A surface In atom (bonded to 5 O; 1.4 Å below the adsorbate-free surface's top heavy atom) beside the adsorbed product of the step O-InMe2* + O3 → O-InMe(CH2-OOOH)* (earlier: InMe3 binds at O-H and loses Me as CH4) on hydroxylated (111) surface of bixbyite-type In2O3 with a bridging OH coverage of 3.4 nm⁻² (surface coverage 0.56 nm⁻²) was studied in HSE06 ΔSCF on r2SCAN+rVV10 geometries (remark: its lab check passed, but had no case like this; the product may have lower forms), where its EB(In 3d5/2) − EB(substrate In 3d5/2) equals 0.44 eV.
A surface In atom (bonded to 3 P, and to Cl of the adsorbate; 0.3 Å below the adsorbate-free surface's top heavy atom) beside reacted SiCl4 (split into Cl3Si (on P) and Cl (on In)) on bare, unpassivated (110) InP (surface coverage 0.68 nm⁻²) was studied in r2SCAN ΔSCF on r2SCAN+rVV10 geometries (remark: its lab check passed, but had no case like this; other products may be lower), where its EB(In 3d5/2) − EB(substrate In 3d5/2) equals 0.08 eV, its ΔBE_initial(In 3d5/2) vs. substrate peak equals -0.22 eV and its core-hole screening contribution to the In 3d5/2 BE shift relative to the substrate signal equals 0.30 eV.
An In atom (bonded to O of the surface) of adsorbed InCp (with a ligand detached from its metal) on bare a-InGaZnO4 (surface coverage 0.86 nm⁻²) was studied in r2SCAN ΔSCF on r2SCAN+rVV10 geometries (remark: not checked against measurements; one small patch, and a learned potential made the glass; partly dissociated, with a bond stretched by over 18%), where its core-level In 3d5/2 binding-energy shift (relative to In bonded to 5 C in gaseous InCp) equals 0.37 eV, its initial-state part of the In 3d5/2 shift (relative to In bonded to 5 C in gaseous InCp) equals 1.50 eV and its final-state (screening) part of the In 3d5/2 shift (relative to In bonded to 5 C in gaseous InCp) equals -1.13 eV.